First-principles data

According to PBEsol, Gd-doped antipolar orthorhombic Pbca HfO2 with 6.25% Gd on the cation sites and 1.56% charge-compensating O vacancies on the O sites (fully relaxed, single Hf30Gd2O63 SQS) (remark: not checked against measurements) has a shortest edge of the pseudocubic cell of 5.027 Å, a middle edge of the pseudocubic cell of 5.072 Å and a longest edge of the pseudocubic cell of 5.236 Å.

At the LDA level, Pca21-phase ZrO2 doped with 3.12% La and 3.12% Ga (cation-site basis) and containing 1.56% compensating O vacancies (O-site basis) (zero stress, single Zr30LaGaO63 SQS, homogeneous polarization switching via the tetragonal phase) (remark: not checked against measurements) shows a switching barrier of 24.9 meV per formula unit, an energy of the reversed state relative to the start, with the dopants left in place of 19.7 meV per formula unit and a spontaneous polarization (half the charge switched along c) of 50.0 μC/cm².

According to transition-state theory with Eckart tunneling on ωB97M-V//ωB97X-D3(BJ), the gas-phase oxidative-addition pathway from Co(CH2CHCH2)(CO)2 + H2O to CoH(CH2CHCH2)(OH)(CO)2 (remark: this method missed its lab check on rates; may be far slower at low pressure) has a log10 of the rate constant in cm³ molecule⁻¹ s⁻¹ (100 °C, high-pressure limit) of -34.2, a log10 of the rate constant in cm³ molecule⁻¹ s⁻¹ (200 °C, high-pressure limit) of -29.9, a log10 of the rate constant in cm³ molecule⁻¹ s⁻¹ (300 °C, high-pressure limit) of -27.0 and a log10 of the rate constant in cm³ molecule⁻¹ s⁻¹ (400 °C, high-pressure limit) of -24.9.

At the r2SCAN level, an extra Ti atom in amorphous TiN (relaxed from the largest voids, mean over sites) (remark: a learned potential made the glass) shows a Bader charge of Ti (at the easiest hop's saddle) of 1.59 e, a Bader volume of Ti (at the easiest hop's saddle) of 9.5 Å³, a magnetic moment of Ti (at the easiest hop's saddle) of 0.0 μB and a distance from Ti to its nearest atom (at the easiest hop's saddle) of 1.96 Å.

According to rev-vdW-DF2 on r²SCAN+rVV10 geometries, the reaction Si-O + NH3 → Si-NH2 + H-O of one molecule with one Si-O bond in non-crystalline SiO2 (single site chosen for a low-energy TS and product: bond length 1.65 Å, Si under attack bound to 4 O, departing O bound to 2 Si with a bond angle of 157°) (remark: barely checked against measurements; a learned potential made the glass; probably about 0.2 eV too low, to judge by coupled cluster on molecules) has a transition-state energy (relative to the free gas and the empty glass) of 0.31 eV and an activation barrier (from the molecule's lowest state beside the bond) of 0.52 eV.

At the PBEsol level, the band of the antisymmetric Al-N stretch of NH bonded to three Al (mixed with the skeletal bend at NH bonded to three Al; skeletal bend at Al bonded to four N; 9 modes per cell) on (10-10) surface of AlN with one NH2 group bonded to each outermost aluminum and one hydrogen atom to each outermost nitrogen (cell area 0.9 nm²) shows a mean length of the stretching bonds of 1.894 Å.

According to HSE06, Ga2RuLi [No. 225] (remark: not checked against measurements) has a product ρλ of resistivity and mean free path (constant mean free path) of 8.72 ×10⁻¹⁶ Ω m².

According to r2SCAN, an added carbon atom in amorphous Ta4N5 (in one cell, at the most stable site, with nearby atoms Ta 1.98, Ta 2.03, Ta 2.24, Ta 2.28, Ta 2.33 Å away) (remark: a learned potential made the glass) has a Bader charge of C of -1.68 e, a rough partial volume of C of 5.7 Å³ and a largest displacement of a host atom (one of Ta) of 0.32 Å.

According to scalar-relativistic r²SCAN, an isolated pair of neutral Mo and Pb atoms (lowest electronic state found, classical scattering by the repulsive part of the potential, Mo striking Pb at rest, by laboratory energy) (remark: not checked against measurements) has a nuclear stopping cross section (at 146 eV) of 366 eV Å², a nuclear stopping cross section (at 439 eV) of 697 eV Å², a nuclear stopping cross section (at 1463 eV) of 1330 eV Å² and a nuclear stopping cross section (at 4389 eV) of 2220 eV Å².

At the r2SCAN level, an O atom (bonded to 2 In and 2 Zn; 3.17 Å from the defect) at interstitial H (charge -1; as H on metal; nearest metals Zn at 1.7 Å, Zn at 1.7 Å, Ga at 2.8 Å, Zn at 3.0 Å and In at 3.1 Å) in amorphous InGaZnO_x (In/Ga/Zn molar ratio 5/1/6) (remark: not checked against measurements; a learned potential made the glass; usually not the lowest form at this charge; without the cell's charged background, about 0.2 eV higher per unit of positive charge; with the core hole its sign may differ) shows an initial-state O 1s binding-energy shift (relative to its element's mean in the defect-free film) of 0.19 eV and an initial-state O 1s binding-energy shift (relative to the same atom without the defect) of 0.12 eV.

At the PBEsol level, Y_Si in an amorphous-SiO2 stack between Ru(0001) electrodes carrying 1.1×10¹⁴ additional O per cm² (2.6 Å from the electrode's outer plane at interface 1, at a site bonded to 4 O, 10.5×10¹³ per cm²) (remark: one site in one model; another form of the defect shifts it differently; only its sign was checked against measurements) shows a shift of the electron barrier (positive if the effective work function rises) of 0.61 eV.

According to PBE0-D3(BJ), gaseous Si(iBu)Cl3 has a Si-C distance (centre to ligand) of 1.853 Å, a Si-Cl distance (centre to ligand) of 2.043 Å, an intrinsic atomic orbital charge on the central Si of 1.14 e and a Bader charge on the central Si of 2.89 e.